DFT results

r²SCAN run on Nb₂WMoC₄ (P3m1) finished: V/N = 10.9 Å³ per atom